1. sublimation Ga2(NEt2)2H4(s) → Ga2(NEt2)2H4(g), molecular crystal, space group P21/c, 2 formula units per primitive cell, hypothetical packing copied from the Al analogue: PBE0-D4//rev-vdW-DF2 (remark: the same calculation in rev-vdW-DF2 missed its lab check on differences between like compounds) static sublimation energy (no vibrations) 89.9 kJ/mol, sublimation enthalpy at 298 K (estimated as the static energy minus 2RT) 84.9 kJ/mol, D4 dispersion part of the static sublimation energy 92.7 kJ/mol
2. the sublimation Zn2(C8H18NO)2(Et)2(s) → Zn2(C8H18NO)2(Et)2(g) (C8H18NO has SMILES CC(CC(C)(C)[O-])N(C)C), molecular crystal, space group P-1, 1 formula unit per primitive cell: r²SCAN-D4//rev-vdW-DF2 (remark: the same calculation in rev-vdW-DF2 missed its lab check on differences between like compounds) static sublimation energy (no vibrations) 125.7 kJ/mol, sublimation enthalpy at 298 K 122.2 kJ/mol, D4 dispersion part of the static sublimation energy 85.4 kJ/mol
3. solid In(C7H14NOS)3 (C7H14NOS has SMILES CC(C)N(C(=O)[S-])C(C)C), molecular crystal, space group P-1, 2 formula units per primitive cell: r²SCAN+rVV10//rev-vdW-DF2 (remark: the same calculation in rev-vdW-DF2 missed its lab check on differences between like compounds) static sublimation energy (no vibrations) 193.2 kJ/mol, sublimation enthalpy at 298 K 189.8 kJ/mol
4. solid Ti(C6H7N2)2(NMe2)2 (C6H7N2 has SMILES CN=c1cccc[n-]1), molecular crystal, space group Fdd2, 2 formula units per primitive cell: rev-vdW-DF2 (remark: this method missed its lab check on differences between like compounds; this functional's sublimation energies depend on the pseudopotentials) static sublimation energy (no vibrations) 122.9 kJ/mol, sublimation enthalpy at 298 K (estimated as the static energy minus 2RT) 118.0 kJ/mol, energy to separate the crystal into unrelaxed molecules 128.4 kJ/mol, energy change of a free molecule on relaxing from its shape in the crystal -5.4 kJ/mol
5. process 2 VF<sub>5</sub>(cr) → V<sub>2</sub>F<sub>10</sub>(g), chain structure, space group Pnma, 8 formula units per primitive cell: rev-vdW-DF2 (remark: this method missed its lab check on differences between like compounds; this functional's sublimation energies depend on the pseudopotentials) static sublimation energy (no vibrations) 61.3 kJ/mol, sublimation enthalpy at 298 K (estimated as the static energy minus 2RT) 56.4 kJ/mol
6. solid Sn(C10H18P2) (C10H18P2 has SMILES CC(C)(C)C1=PC(C(C)(C)C)=P1), molecular crystal, space group C2/c, 2 formula units per primitive cell: PBE0-D4//rev-vdW-DF2 (remark: the same calculation in rev-vdW-DF2 missed its lab check on differences between like compounds) static sublimation energy (no vibrations) 100.6 kJ/mol, sublimation enthalpy at 298 K 97.5 kJ/mol, D4 dispersion part of the static sublimation energy 112.4 kJ/mol
7. solid Ti(C5H12N3)2(C5H5)Cl (C5H12N3 has SMILES CN(C)C(=[N-])N(C)C), molecular crystal, space group P21/c, 4 formula units per primitive cell: PBE0-D4//rev-vdW-DF2 (remark: the same calculation in rev-vdW-DF2 missed its lab check on differences between like compounds) static sublimation energy (no vibrations) 139.8 kJ/mol, sublimation enthalpy at 298 K (estimated as the static energy minus 2RT) 134.9 kJ/mol, D4 dispersion part of the static sublimation energy 144.9 kJ/mol
8. solid Ni(tmeda)(acac)2, molecular crystal, space group Pc, 2 formula units per primitive cell: r²SCAN+rVV10//rev-vdW-DF2 (remark: the same calculation in rev-vdW-DF2 missed its lab check on differences between like compounds) static sublimation energy (no vibrations) 129.1 kJ/mol, sublimation enthalpy at 298 K (estimated as the static energy minus 2RT) 124.2 kJ/mol
9. solid Sc(C5HMe4)2(BH4) (C5HMe4 has SMILES Cc1c(C)c(C)[cH-]c1C), molecular crystal, space group P21/c, 4 formula units per primitive cell: r²SCAN+rVV10//rev-vdW-DF2 (remark: the same calculation in rev-vdW-DF2 missed its lab check on differences between like compounds) static sublimation energy (no vibrations) 133.3 kJ/mol, sublimation enthalpy at 298 K (estimated as the static energy minus 2RT) 128.4 kJ/mol
10. sublimation 1/2 Zn2(C10H14NO)2(Et)2(s) → ZnC12H19NO(g) (C10H14NO has SMILES Cc1cccc(CC(C)(C)[O-])n1), molecular crystal, space group P1, 1 formula unit per primitive cell: r²SCAN-D4//rev-vdW-DF2 (remark: the same calculation in rev-vdW-DF2 missed its lab check on differences between like compounds) static sublimation energy (no vibrations) 161.1 kJ/mol, sublimation enthalpy at 298 K (estimated as the static energy minus 2RT) 156.1 kJ/mol
11. the sublimation 1/2 Ta2I10(s) → TaI5(g), molecular crystal, space group P-1, 1 formula unit per primitive cell, hypothetical packing copied from the Nb analogue: PBE0-D4//rev-vdW-DF2 (remark: the same calculation in rev-vdW-DF2 missed its lab check on differences between like compounds) static sublimation energy (no vibrations) 145.3 kJ/mol, sublimation enthalpy at 298 K 140.4 kJ/mol
12. solid Zn(hmds)2, molecular crystal, space group P21/c, 4 formula units per primitive cell: PBE0-D4//rev-vdW-DF2 (remark: the same calculation in rev-vdW-DF2 missed its lab check on differences between like compounds) static sublimation energy (no vibrations) 103.5 kJ/mol, sublimation enthalpy at 298 K 99.0 kJ/mol, D4 dispersion part of the static sublimation energy 125.1 kJ/mol
13. solid Hf(C17H33N2Si2)(Me) (C17H33N2Si2 has SMILES CC(C)(C)[N-][Si](C)(C)c1cc[c-]([Si](C)(C)[N-]C(C)(C)C)c1), molecular crystal, space group P21/c, 4 formula units per primitive cell, hypothetical packing copied from the Zr analogue: r²SCAN+rVV10//rev-vdW-DF2 (remark: the same calculation in rev-vdW-DF2 missed its lab check on differences between like compounds) static sublimation energy (no vibrations) 124.9 kJ/mol, sublimation enthalpy at 298 K (estimated as the static energy minus 2RT) 119.9 kJ/mol
14. solid Zn(C8H11N2)(tBu) (C8H11N2 has SMILES CC(C)N=Cc1ccc[n-]1), molecular crystal, space group P21/c, 4 formula units per primitive cell: PBE0-D4//rev-vdW-DF2 (remark: the same calculation in rev-vdW-DF2 missed its lab check on differences between like compounds) static sublimation energy (no vibrations) 105.8 kJ/mol, sublimation enthalpy at 298 K (estimated as the static energy minus 2RT) 100.8 kJ/mol, D4 dispersion part of the static sublimation energy 108.2 kJ/mol
15. solid SbI3, molecular crystal, space group R-3, 2 formula units per primitive cell: rev-vdW-DF2 (remark: this method missed its lab check on differences between like compounds; the crystal's bond lengths may be wrong, to judge by measurements; the molecule's bonding changes as it leaves the crystal; this functional's sublimation energies depend on the pseudopotentials) static sublimation energy (no vibrations) 127.7 kJ/mol, sublimation enthalpy at 298 K 122.9 kJ/mol, energy to separate the crystal into unrelaxed molecules 215.3 kJ/mol, energy change of a free molecule on relaxing from its shape in the crystal -87.6 kJ/mol
16. solid HgI2, molecular crystal, space group Cmc21, 2 formula units per primitive cell: PBE0-D4//rev-vdW-DF2 (remark: the same calculation in rev-vdW-DF2 missed its lab check on differences between like compounds) static sublimation energy (no vibrations) 96.6 kJ/mol, sublimation enthalpy at 298 K 93.0 kJ/mol, D4 dispersion part of the static sublimation energy 83.4 kJ/mol
17. solid Hf(C5H5)(NMe2)2Cl, molecular crystal, space group P21/c, 4 formula units per primitive cell, hypothetical packing copied from the Ti analogue: r²SCAN+rVV10//rev-vdW-DF2 (remark: the same calculation in rev-vdW-DF2 missed its lab check on differences between like compounds) static sublimation energy (no vibrations) 98.6 kJ/mol, sublimation enthalpy at 298 K (estimated as the static energy minus 2RT) 93.6 kJ/mol
18. the sublimation 1/2 Ta2Br10(s) → TaBr5(g), molecular crystal, space group C2/m, 3 formula units per primitive cell: r²SCAN-D4//rev-vdW-DF2 (remark: the same calculation in rev-vdW-DF2 missed its lab check on differences between like compounds) static sublimation energy (no vibrations) 81.4 kJ/mol, sublimation enthalpy at 298 K 76.5 kJ/mol
19. solid Ta(C5Me5)(CH2tBu)2(NtBu) (CH2tBu has SMILES CC(C)(C)[CH2-]), molecular crystal, space group P21/c, 4 formula units per primitive cell: PBE0-D4//rev-vdW-DF2 (remark: the same calculation in rev-vdW-DF2 missed its lab check on differences between like compounds) static sublimation energy (no vibrations) 109.1 kJ/mol, sublimation enthalpy at 298 K (estimated as the static energy minus 2RT) 104.1 kJ/mol, D4 dispersion part of the static sublimation energy 131.5 kJ/mol
20. sublimation In2(OtBu)6(s) → In2(OtBu)6(g), molecular crystal, space group P-1, 1 formula unit per primitive cell, an ordered model of a disordered crystal: PBE0-D4//rev-vdW-DF2 (remark: the same calculation in rev-vdW-DF2 missed its lab check on differences between like compounds) static sublimation energy (no vibrations) 122.2 kJ/mol, sublimation enthalpy at 298 K 118.7 kJ/mol, D4 dispersion part of the static sublimation energy 150.1 kJ/mol
21. solid Ti(C4H10Se)2Cl4 (C4H10Se has SMILES CC[Se]CC), molecular crystal, space group P21/c, 4 formula units per primitive cell: r²SCAN-D4//rev-vdW-DF2 (remark: the same calculation in rev-vdW-DF2 missed its lab check on differences between like compounds) static sublimation energy (no vibrations) 118.2 kJ/mol, sublimation enthalpy at 298 K (estimated as the static energy minus 2RT) 113.2 kJ/mol, D4 dispersion part of the static sublimation energy 68.4 kJ/mol
22. sublimation 1/2 Zr2(C8H13O3)2(OiPr)6(s) → ZrC17H34O6(g) (C8H13O3 has SMILES CC([O-])=CC(=O)OC(C)(C)C), molecular crystal, space group P-1, 2 formula units per primitive cell: r²SCAN+rVV10//rev-vdW-DF2 (remark: the same calculation in rev-vdW-DF2 missed its lab check on differences between like compounds) static sublimation energy (no vibrations) 192.0 kJ/mol, sublimation enthalpy at 298 K 188.0 kJ/mol
23. solid Ir(C11H18P)(CO) (C11H18P has SMILES CCP(CC)CCc1cc[cH-]c1), molecular crystal, space group Pna21, 4 formula units per primitive cell, hypothetical packing copied from the Rh analogue: PBE0-D4//rev-vdW-DF2 (remark: the same calculation in rev-vdW-DF2 missed its lab check on differences between like compounds) static sublimation energy (no vibrations) 111.9 kJ/mol, sublimation enthalpy at 298 K (estimated as the static energy minus 2RT) 106.9 kJ/mol, D4 dispersion part of the static sublimation energy 108.0 kJ/mol
24. sublimation Zn4(C2H7N2)4(Et)4(s) → Zn4(C2H7N2)4(Et)4(g) (C2H7N2 has SMILES CN(C)[NH-]), molecular crystal, space group P21/c, 4 formula units per primitive cell: rev-vdW-DF2 (remark: this method missed its lab check on differences between like compounds; this functional's sublimation energies depend on the pseudopotentials) static sublimation energy (no vibrations) 161.5 kJ/mol, sublimation enthalpy at 298 K (estimated as the static energy minus 2RT) 156.5 kJ/mol, energy to separate the crystal into unrelaxed molecules 169.5 kJ/mol, energy change of a free molecule on relaxing from its shape in the crystal -8.0 kJ/mol
25. W(C<sub>5</sub>H<sub>5</sub>)(CO)<sub>3</sub>H(s), molecular crystal, space group P21/c, 4 formula units per primitive cell: rev-vdW-DF2 (remark: this method missed its lab check on differences between like compounds; this functional's sublimation energies depend on the pseudopotentials) static sublimation energy (no vibrations) 90.7 kJ/mol, sublimation enthalpy at 298 K 85.7 kJ/mol, energy to separate the crystal into unrelaxed molecules 92.2 kJ/mol, energy change of a free molecule on relaxing from its shape in the crystal -1.4 kJ/mol
26. the sublimation 2 ZrF4(s) → Zr2F8(g), framework structure, space group P42/m, 8 formula units per primitive cell: r²SCAN-D4//rev-vdW-DF2 (remark: the same calculation in rev-vdW-DF2 missed its lab check on differences between like compounds) static sublimation energy (no vibrations) 375.7 kJ/mol, sublimation enthalpy at 298 K 371.7 kJ/mol
27. solid Ni(hfac)2(thf)2, molecular crystal, space group P42/mnm, 2 formula units per primitive cell: PBE0-D4//rev-vdW-DF2 (remark: the same calculation in rev-vdW-DF2 missed its lab check on differences between like compounds) static sublimation energy (no vibrations) 92.5 kJ/mol, sublimation enthalpy at 298 K (estimated as the static energy minus 2RT) 87.5 kJ/mol, D4 dispersion part of the static sublimation energy 126.2 kJ/mol
28. solid W(C4H6)(CO)4 (C4H6 has SMILES C=CC=C), molecular crystal, space group P-1, 2 formula units per primitive cell, hypothetical packing copied from the Cr analogue: r²SCAN+rVV10//rev-vdW-DF2 (remark: the same calculation in rev-vdW-DF2 missed its lab check on differences between like compounds) static sublimation energy (no vibrations) 96.0 kJ/mol, sublimation enthalpy at 298 K 90.5 kJ/mol
29. the sublimation CrO2F2(s) → CrO2F2(g), layered structure, space group P21/c, 4 formula units per primitive cell: r²SCAN+rVV10//rev-vdW-DF2 (remark: the same calculation in rev-vdW-DF2 missed its lab check on differences between like compounds; the volume may be wrong, to judge by measurements; the crystal's bond lengths may be wrong, to judge by measurements) static sublimation energy (no vibrations) 42.3 kJ/mol, sublimation enthalpy at 298 K 37.3 kJ/mol
30. solid Ba(diglyme)(C2H12B2N)2 (C2H12B2N has SMILES [BH3-][N+]([BH3-])(C)C), molecular crystal, space group Pnma, 4 formula units per primitive cell, hypothetical packing copied from the Ca analogue: PBE0-D4//rev-vdW-DF2 (remark: the same calculation in rev-vdW-DF2 missed its lab check on differences between like compounds) static sublimation energy (no vibrations) 131.0 kJ/mol, sublimation enthalpy at 298 K (estimated as the static energy minus 2RT) 126.0 kJ/mol, D4 dispersion part of the static sublimation energy 108.6 kJ/mol
31. solid Ti(C9H15N2)(C5H4tBu)Cl2 (C9H15N2 has SMILES CC(C)c1cc(C(C)C)[n-]n1), molecular crystal, space group C2/c, 4 formula units per primitive cell: r²SCAN+rVV10//rev-vdW-DF2 (remark: the same calculation in rev-vdW-DF2 missed its lab check on differences between like compounds) static sublimation energy (no vibrations) 141.3 kJ/mol, sublimation enthalpy at 298 K (estimated as the static energy minus 2RT) 136.3 kJ/mol
32. solid C14H36N8Si (SMILES CN(C)C(=N[Si](N=C(N(C)C)N(C)C)(N(C)C)N(C)C)N(C)C), molecular crystal, space group P21/c, 4 formula units per primitive cell, hypothetical packing copied from the Ge analogue: r²SCAN-D4//rev-vdW-DF2 (remark: the same calculation in rev-vdW-DF2 missed its lab check on differences between like compounds) static sublimation energy (no vibrations) 120.1 kJ/mol, sublimation enthalpy at 298 K (estimated as the static energy minus 2RT) 115.1 kJ/mol, D4 dispersion part of the static sublimation energy 79.7 kJ/mol